Computed values

compound; symmetry; system; theory; remark; highest optical phonon frequency at Γ [1/cm]
Co13Fe3; Amm2; -; MACE-MPA-0 (machine-learned potential); without LO-TO splitting; 229
Be2CdHgSe4; I-42m; -; PBEsol; without LO-TO splitting; 489
Hf2TaSnS8; P3m1; -; rVV10; without LO-TO splitting; 348
MgZnSe2; P-6m2; under uniaxial strain of +3% in the [0001] direction; PET-MAD-S 1.6+D3(BJ) (machine-learned potential); without LO-TO splitting; 333